When the etch step (*Ge)(*Si)SiCl2 + HCl(g) → (*Si)SiCl3 + *GeH (HCl breaking the Si-Ge back bond; once the site has reacted with 1 Cl2) on Si0.5Ge0.5(100)-(2×1), with one Cl on each dimer atom (cell area 1.22 nm²) is calculated with r2SCAN+rVV10 (remark: includes the strain of a crowded layer; one random arrangement of the alloy; other bonds change too), the zero-point correction to the reaction energy (from the separated reactants to the product) is 0.03 eV.

We ran r2SCAN+rVV10 on the reaction HfCl4 → HfCl3* + Cl* (dissociative adsorption) on bare β-Si3N4(0001) (1.50 nm² cell) (remark: other bonds change too) and found that its zero-point correction to the reaction energy (from the separated reactants to the product) is 0.05 eV.

We ran r2SCAN+rVV10 on the reaction H2O(g) → OH* + H* (dissociative adsorption) at two neighbouring rebonded atoms at a step's foot (bare Si and bare Si) on clean Si(001)-2×1 with rebonded SB steps (4.73 nm² cell) (remark: a structure isn't fully relaxed; the steps were kept buckled, though a level form with spins is lower in some methods) and found that its zero-point correction to the reaction energy (from the separated reactants to the product) is 0.03 eV.

When the etch step COF2(g) → COF (on 1 Ga and 1 N) + F (on 1 Ga) (COF2 breaking its C-F bond) on bare (10-10) surface of GaN (in-plane cell area of 0.99 nm²) is calculated with r2SCAN+rVV10, the zero-point correction to the reaction energy (from the separated reactants to the product) is 0.04 eV.

When the reaction O-H* + O-Si(SiCl3)Cl2* → (O)2Si(SiCl3)Cl* + HCl (later ligand exchange; following O-H* + Si2Cl6 → O-Si(SiCl3)Cl2* + HCl; the grafted Si is bonded to one O of the surface; SiCl3 = trichlorosilyl) on amorphous InGaZnO4 with 6.9 OH per nm² (1.16 nm² cell) is calculated with r2SCAN+rVV10 (remark: may be largely strain; one patch of a glass that a learned potential made), the zero-point correction to the reaction energy (to the separated products) is -0.11 eV.

We ran r2SCAN+rVV10 on the reaction Si-N + HF → Si-F + H-N of one molecule with one Si-N bond in Hf2Si2O5N2 in the amorphous state (at one 1.68 Å bond picked as typical, with the attacked Si bonded to 3 O and 1 N, and the leaving N to 2 Si and 1 Hf at angles of 117° and 121° to the bond) (remark: a learned potential made the glass; other bonds change too; the molecule splits at another bond first) and found that its zero-point correction to the reaction energy (from the free gas and the empty glass) is 0.12 eV.

We ran r2SCAN+rVV10 on the reaction 2 As (top layer) → As2(g) + a dimer vacancy (desorption of a group V dimer) at the two atoms of one dimer (bare As and bare As) on clean InAs(001)-(2×4)β2 (top-dimer site, 2.96 nm² simulation cell) (remark: for the first to leave a perfect terrace) and found that its zero-point correction to the reaction energy (to the separated products) is -0.04 eV.

When the ligand transfer F* + SiCl4 → Cl* + SiFCl3, which hands Cl to a top Ga atom (originally bonded to 3 F and 2 O) on fluorinated β-Ga2O3(010), with 11.6 F per nm² (1.37 nm² cell) is calculated with r2SCAN+rVV10 (remark: the ligand ends on another atom; the surface is metastable, as it has a lower form), the zero-point correction to the reaction energy (from the separated reactants to the separated products) is 0.01 eV.

When the reaction Si2H6(g) → SiH3* + SiH3* (dissociative adsorption; SiH3 goes to the Si atom and SiH3 to the Sn atom) at the two atoms of one dimer (bare Si and bare Sn) on otherwise H-covered Si(001)-2×1 (2.36 nm² cell) is calculated with r2SCAN+rVV10 (remark: one fragment hasn't reached its own site; other bonds change too), the zero-point correction to the reaction energy (from the separated reactants to the product) is 0.06 eV.

When the etch step XeF2(g) → F (on 2 Al) + XeF (on 1 Ru) (XeF2 breaking its Xe-F bond) on bare RuAl(110) surface (cell area 1.00 nm²) is calculated with r2SCAN+rVV10 (remark: r2SCAN+rVV10's magnetism here may be an artefact), the zero-point correction to the reaction energy (from the separated reactants to the product) is -0.02 eV.

We ran r2SCAN+rVV10 on the reaction O-H* + (O)2SiHCl* → (O)3SiH* + HCl (later ligand exchange; following O-H* + SiHCl3 → O-SiHCl2* + HCl and then O-H* + O-SiHCl2* → (O)2SiHCl* + HCl; the grafted Si is bonded to two O of the surface) on amorphous SiO2 with an areal OH density of 4.1 groups/nm² (surface supercell of 1.45 nm²) (remark: may be largely strain; one patch of a glass that a learned potential made) and found that its zero-point correction to the reaction energy (to the separated products) is -0.13 eV.

We ran r2SCAN+rVV10 on the reaction GeH2(g) → GeH2* (addition to dangling bonds; the Ge atom bridges the two sites) at two bonded surface atoms (bare Ge and bare Ge) on hydrogen-passivated germanium (110) surface outside the reaction site (surface supercell of 1.36 nm²) and found that its zero-point correction to the reaction energy (from the separated reactants to the product) is 0.14 eV.

When the reaction SiH2(g) + H* → SiH3* (insertion in a surface bond) at a surface Sn atom next to Ge on H/Ge(001)-(2×1) (surface supercell of 2.56 nm²) is calculated with r2SCAN+rVV10 (remark: a structure isn't fully relaxed), the zero-point correction to the reaction energy (from the separated reactants to the product) is 0.18 eV.

We ran r2SCAN+rVV10 on the reaction Br* + H* → HBr (ligand's removal by adsorbed hydrogen; following HBr → Br* + H*) on bare Mo(110) (1.12 nm² cell) and found that its zero-point correction to the reaction energy (to the separated products) is -0.03 eV.

We ran r2SCAN+rVV10 on the etch step Cl2(g) → 2 Cl (each on 2 Cu) (Cl2 breaking its Cl-Cl bond) on bare Cu(110) (1.08 nm² cell) and found that its zero-point correction to the reaction energy (from the separated reactants to the product) is 0.02 eV.

We ran r2SCAN+rVV10 on the reaction H(g) + NH2* → NH* + H2(g) (abstraction by a radical) at a surface Si atom on otherwise H-covered 4H-SiC(0001) (H on an adjacent Si, 0.98 nm² surface cell) and found that its zero-point correction to the reaction energy (from the separated reactants to the separated products) is -0.10 eV.

When the reaction Si-O + HCl → Si-Cl + H-O of one molecule with one Si-O bond in Si2N2O in the amorphous state (one typical bond, r = 1.64 Å, θ(Si–O–Si) = 126°, nearest neighbors of attacked Si: 1 O and 3 N, of leaving O: 2 Si) is calculated with r2SCAN+rVV10 (remark: a learned potential made the glass; other bonds change too), the zero-point correction to the reaction energy (from the free gas and the empty glass) is 0.16 eV.

When the reaction Si-N + CH3OH → Si-OCH3 + H-N of one molecule with one Si-N bond in a-SiN:H with 20 at.% H (Si44N62H26 model) (one bond chosen as representative, 1.76 Å long, coordination 4 N at the attacked Si and 3 Si at the leaving N, angles to the bond at that N 120° and 122°) is calculated with r2SCAN+rVV10 (remark: the glass is a bond-switching model; the attacked bond doesn't fully break; includes a lasting rearrangement of the glass), the zero-point correction to the reaction energy (from the free gas and the empty glass) is 0.14 eV.

We ran r2SCAN+rVV10 on the reaction O-H* + O-Hf(NMe2)3* → (O)2Hf(NMe2)2* + HNMe2 (later ligand exchange; following O-H* + Hf(NMe2)4 → O-Hf(NMe2)3* + HNMe2; the grafted Hf is bonded to two O and one OH of the surface) on hydroxylated monoclinic ZrO2(001) with 7.5 bridging OH/nm² (surface supercell of 1.07 nm²) (remark: other bonds change too) and found that its zero-point correction to the reaction energy (to the separated products) is 0.03 eV.

We ran r2SCAN+rVV10 on the etch step XeF2(g) → F (on 1 Al) + XeF (on 1 Al) (XeF2 breaking its Xe-F bond) on uncovered Al(111) surface (cell area 1.10 nm²) and found that its zero-point correction to the reaction energy (from the separated reactants to the product) is -0.01 eV.

When the ligand transfer F* + AlCl(CH3)2 → Cl* + AlF(CH3)2, which hands Cl to a top Al atom (originally bonded to 3 O and 3 F; already with 2 Cl in place of as many F) on fluorinated α-Al2O3(0001), θ(F) = 15.3 nm⁻² (cell area 1.37 nm²) is calculated with r2SCAN+rVV10 (remark: a surface atom is also pulled from its site; the product has a lower form), the zero-point correction to the reaction energy (from the separated reactants to the separated products) is -0.04 eV.

When the reaction Si-H + H2 → Si-H + H2 of one molecule with one Si-H bond in H12Si108 model of a-Si:H with 10% H (cleaving one typical 1.5 Å bond, attacked Si center with r_Si–H = 1.50 Å and r_Si–Si = 2.33/2.35/2.48 Å, leaving H coordinated by 1 Si) is calculated with r2SCAN+rVV10 (remark: a learned potential made the glass; some cells of the glass have a lower form; an exchange, so it measures only a rearrangement of the glass), the zero-point correction to the reaction energy (from the free gas and the empty glass, with the by-product removed to the gas) is 0.00 eV.

When the etch step *Hf + *NH2 + HBr(g) → *Hf-Br + NH3(g) (HBr turning NH2 into NH3) on aminated monoclinic HfO2(001), with 3.8 bridging NH2 and 3.8 bridging OH per nm² (1.06 nm² cell) is calculated with r2SCAN+rVV10 (remark: the surface is metastable, as it has a lower form), the zero-point correction to the reaction energy (from the separated reactants to the separated products) is 0.05 eV.

We ran r2SCAN+rVV10 on the etch step *RhF2 + *F → RhF3(g) (the Rh is an adatom, and takes F from the terrace) on F-covered Rh(111) (9.1 F atoms per nm² on the terrace) (cell area 0.99 nm²) (remark: its electronic state is in doubt; r2SCAN+rVV10's magnetism here may be an artefact; the open-shell product is less sure) and found that its zero-point correction to the reaction energy (to the separated products) is -0.02 eV.